Computed values

When silicon replacing gallium in beta-gallium oxide (tetrahedral Ga site, charge +1, no free-carrier scattering, 1e20 defects/cm³) is calculated with PBEsol (partly with r2SCAN force constants) + T-matrix and Boltzmann transport (remark: the same calculation in r2SCAN missed its lab check on dopants that give free carriers; the defect's scattering is probably a little low), the avg. phonon-defect relaxation rate 1/τ_def (f = 1.5 THz) is 1.2 ns⁻¹, the avg. phonon-defect relaxation rate 1/τ_def (f = 2 THz) is 8.4 ns⁻¹, the avg. phonon-defect relaxation rate 1/τ_def (f = 3 THz) is 41 ns⁻¹, the avg. phonon-defect relaxation rate 1/τ_def (f = 4 THz) is 57 ns⁻¹ and the avg. phonon-defect relaxation rate 1/τ_def (f = 6 THz) is 76 ns⁻¹.
We ran PBEsol (partly with r2SCAN force constants) + T-matrix and Boltzmann transport on Ag on C's site in 4H-SiC in P63mc (4H polytype, hexagonal (h) C site, charge +3, no free-carrier scattering, 1e20 defects/cm³) (remark: the same calculation in r2SCAN missed its lab check on dopants that give free carriers; the defect's scattering is probably a little low; from a small supercell, whose images affect the defect strongly) and found that its avg. phonon-defect relaxation rate 1/τ_def (f = 2 THz) is 270 ns⁻¹, its avg. phonon-defect relaxation rate 1/τ_def (f = 3 THz) is 9.5 ns⁻¹, its avg. phonon-defect relaxation rate 1/τ_def (f = 4 THz) is 13 ns⁻¹, its avg. phonon-defect relaxation rate 1/τ_def (f = 6 THz) is 41 ns⁻¹, its avg. phonon-defect relaxation rate 1/τ_def (f = 8 THz) is 120 ns⁻¹ and its avg. phonon-defect relaxation rate 1/τ_def (f = 12 THz) is 130 ns⁻¹.
When carbon replacing oxygen in monoclinic hafnium oxide (threefold O site, charge +4, C relaxed off the site, like an interstitial beside a vacancy, no free-carrier scattering, 1e20 defects/cm³) is calculated with r2SCAN + T-matrix and Boltzmann transport (remark: this method missed its lab check on dopants that give free carriers; the defect's scattering is probably a little low; the host's anharmonic force constants fit less well than usual), the avg. phonon-defect relaxation rate 1/τ_def (f = 1.5 THz) is 16 ns⁻¹, the avg. phonon-defect relaxation rate 1/τ_def (f = 2 THz) is 57 ns⁻¹, the avg. phonon-defect relaxation rate 1/τ_def (f = 3 THz) is 110 ns⁻¹, the avg. phonon-defect relaxation rate 1/τ_def (f = 4 THz) is 130 ns⁻¹, the avg. phonon-defect relaxation rate 1/τ_def (f = 6 THz) is 160 ns⁻¹ and the avg. phonon-defect relaxation rate 1/τ_def (f = 8 THz) is 180 ns⁻¹.
We ran r2SCAN + T-matrix and Boltzmann transport on tin replacing gallium in cubic gallium antimonide (charge +1, no free-carrier scattering, 1e20 defects/cm³) (remark: this method missed its lab check on dopants that give free carriers; the defect's scattering is probably a little low) and found that its avg. phonon-defect relaxation rate 1/τ_def (f = 0.5 THz) is 0.015 ns⁻¹, its avg. phonon-defect relaxation rate 1/τ_def (f = 1 THz) is 0.47 ns⁻¹, its avg. phonon-defect relaxation rate 1/τ_def (f = 1.5 THz) is 12 ns⁻¹, its avg. phonon-defect relaxation rate 1/τ_def (f = 2 THz) is 15 ns⁻¹ and its avg. phonon-defect relaxation rate 1/τ_def (f = 3 THz) is 1.5 ns⁻¹.
When an interstitial iron atom in ZnInGaO4 (indium gallium zinc oxide) in R3m (ordered model, charge +3, 5 unpaired electrons, no free-carrier scattering, 1e20 defects/cm³) is calculated with HSE06 (partly with r2SCAN force constants) + T-matrix and Boltzmann transport (remark: the same calculation in r2SCAN missed its lab check on dopants that give free carriers; the defect's scattering is probably a little low; leaves out scattering by the defect's spin or reorientation; the real, disordered material conducts heat much less well), the avg. phonon-defect relaxation rate 1/τ_def (f = 0.5 THz) is 0.065 ns⁻¹, the avg. phonon-defect relaxation rate 1/τ_def (f = 1 THz) is 1.2 ns⁻¹, the avg. phonon-defect relaxation rate 1/τ_def (f = 1.5 THz) is 14 ns⁻¹, the avg. phonon-defect relaxation rate 1/τ_def (f = 2 THz) is 76 ns⁻¹, the avg. phonon-defect relaxation rate 1/τ_def (f = 3 THz) is 130 ns⁻¹ and the avg. phonon-defect relaxation rate 1/τ_def (f = 4 THz) is 160 ns⁻¹.
When hydrogen replacing phosphorus in zincblende boron phosphide in F-43m (neutral, H relaxed off the site, 1e20 defects/cm³) is calculated with HSE06 (partly with r2SCAN force constants) + T-matrix and Boltzmann transport (remark: the same calculation in r2SCAN missed its lab check; from a small supercell, whose images affect the defect strongly), the avg. phonon-defect relaxation rate 1/τ_def (f = 1.5 THz) is 0.25 ns⁻¹, the avg. phonon-defect relaxation rate 1/τ_def (f = 2 THz) is 0.81 ns⁻¹, the avg. phonon-defect relaxation rate 1/τ_def (f = 3 THz) is 4.7 ns⁻¹, the avg. phonon-defect relaxation rate 1/τ_def (f = 4 THz) is 19 ns⁻¹, the avg. phonon-defect relaxation rate 1/τ_def (f = 6 THz) is 160 ns⁻¹ and the avg. phonon-defect relaxation rate 1/τ_def (f = 8 THz) is 160 ns⁻¹.
When Co on Si's site in diamond cubic Si in Fd-3m (charge +1, no free-carrier scattering, 1e20 defects/cm³) is calculated with PBEsol (partly with r2SCAN force constants) + T-matrix and Boltzmann transport (remark: the same calculation in r2SCAN missed its lab check on dopants that give free carriers; from a small supercell, whose images affect the defect strongly; sensitive to a small gap between the defect's levels), the avg. phonon-defect relaxation rate 1/τ_def (f = 1 THz) is 0.24 ns⁻¹, the avg. phonon-defect relaxation rate 1/τ_def (f = 1.5 THz) is 1.3 ns⁻¹, the avg. phonon-defect relaxation rate 1/τ_def (f = 2 THz) is 5.4 ns⁻¹, the avg. phonon-defect relaxation rate 1/τ_def (f = 3 THz) is 160 ns⁻¹, the avg. phonon-defect relaxation rate 1/τ_def (f = 4 THz) is 86 ns⁻¹ and the avg. phonon-defect relaxation rate 1/τ_def (f = 6 THz) is 100 ns⁻¹.
When chromium replacing silicon in zincblende Ge0.5Si0.5 (ordered model, neutral, 2 unpaired electrons, 1e20 defects/cm³) is calculated with r2SCAN + T-matrix and Boltzmann transport (remark: this method missed its lab check; leaves out scattering by the defect's spin or reorientation; the real, disordered material conducts heat much less well), the avg. phonon-defect relaxation rate 1/τ_def (f = 0.5 THz) is 0.025 ns⁻¹, the avg. phonon-defect relaxation rate 1/τ_def (f = 1 THz) is 0.44 ns⁻¹, the avg. phonon-defect relaxation rate 1/τ_def (f = 1.5 THz) is 3.0 ns⁻¹, the avg. phonon-defect relaxation rate 1/τ_def (f = 2 THz) is 27 ns⁻¹, the avg. phonon-defect relaxation rate 1/τ_def (f = 3 THz) is 99 ns⁻¹ and the avg. phonon-defect relaxation rate 1/τ_def (f = 4 THz) is 71 ns⁻¹.